{"formula": "monoclinic ZrSnSiO6", "sg": "C2/m, no. 12", "xc": "r²SCAN+rVV10", "net spin moment [μB/atom]": 0.00}